Computed values

When a N_S center in ordered GeSe₀.₇₅S₀.₂₅ (P1̄, no. 2) (an ordered alloy) is calculated with HSE06 (remark: this charge state isn't settled), the d_min(N–Ge), q = +1 is 1.86 Å and the displacement of N from the lattice site in charge state +1 is 0.47 Å.